Formula, Symmetry, System, Theory, Remark, Result
orthorhombic ordered NbW0.5Mo0.5S4, #25, "+3% biaxial strain in the (010) plane, other dimensions held", rev-vdW-DF2, -, density of states within about 0.4 eV of the Fermi energy 0.408 states/eV per atom; E_strain 25.64 meV atom⁻¹; avg. in-plane stress (+ = tension) 7.178 GPa
monoclinic ordered Si0.5Ge2.5Sb4, #6, -, DFT (LDA), -, density of states within about 0.4 eV of the Fermi energy 0.318 states/eV per atom
orthorhombic O6ReW, #51, +1% uniaxial strain along [100], DFT (PBEsol), -, density of states within about 0.4 eV of the Fermi energy 0.134 states/eV per atom; E_strain 0.998 meV atom⁻¹; applied uniaxial stress (σ > 0 for tension) 2.333 GPa
ReMoO6, P4/nmm, -, DFT (PBE), -, density of states within about 0.4 eV of the Fermi energy 0.175 states/eV per atom; Hill-averaged shear modulus GH 91.38 GPa; isotropic Young's modulus in the Voigt–Reuss–Hill (VRH) scheme 232.3 GPa; maximum phonon frequency at Γ (simulation cell) 975.0 cm^-1; ν_VRH 0.271; polycrystalline P-wave velocity 7.150 km s⁻¹
Ti2Nb3WN6, P3m1, -, DFT (PBEsol), -, density of states within about 0.4 eV of the Fermi energy 0.445 states/eV per atom
cubic Mn2Se4Zn, #227, -1.5% biaxial strain in the (001) plane, DFT (PBEsol), -, density of states within about 0.4 eV of the Fermi energy 0.567 states/eV per atom; spin polarization P close to the Fermi level 13.69 %; largest local magnetic moment (spin contribution) 3.493 μB; E_strain 1.350 meV atom⁻¹; avg. in-plane stress (+ = tension) -0.821 GPa
hexagonal Pt6Si6Ti, #191, at 10 GPa, DFT (PBEsol), -, density of states within about 0.4 eV of the Fermi energy 0.521 states/eV per atom; spin polarization P close to the Fermi level 3.13 %
orthorhombic NbPSe10Ta2, #25, -, DFT (r2SCAN), -, density of states within about 0.4 eV of the Fermi energy 0.432 states/eV per atom
hexagonal C3Hf2Mo, #186, +1.5% uniaxial strain along [11-20], DFT (PBE), -, density of states within about 0.4 eV of the Fermi energy 0.653 states/eV per atom
orthorhombic Si8VW3, #71, -, DFT (PBE), "doubtful: the average over energy may be far from the value at the Fermi level itself, and can even change the other way", density of states within about 0.4 eV of the Fermi energy 0.250 states/eV per atom
trigonal BiGaSe2Te, #156, at 1 GPa, rev-vdW-DF2, -, density of states within about 0.4 eV of the Fermi energy 0.246 states/eV per atom
Ti3Ta3Al2C4, P3m1, -0.5% biaxial strain in the (10-10) plane, DFT (PBEsol), -, density of states within about 0.4 eV of the Fermi energy 0.302 states/eV per atom; E_strain 0.790 meV atom⁻¹; avg. in-plane stress (+ = tension) -2.201 GPa
orthorhombic S4TiW, #74, at 5 GPa, DFT (PBEsol), -, density of states within about 0.4 eV of the Fermi energy 0.461 states/eV per atom
trigonal CoCu, #164, -, DFT (PBE), -, density of states within about 0.4 eV of the Fermi energy 0.670 states/eV per atom; largest local magnetic moment (spin contribution) 1.684 μB
orthorhombic MnB4 (manganese tetraboride), #58, no spin, revPBE, -, density of states within about 0.4 eV of the Fermi energy 0.340 states/eV per atom
tetragonal ordered Nb4NiSn0.5Si0.5, #89, +0.75% biaxial strain in the (110) plane, DFT (PBEsol), -, density of states within about 0.4 eV of the Fermi energy 0.888 states/eV per atom; E_strain 1.710 meV atom⁻¹; avg. in-plane stress (+ = tension) 2.507 GPa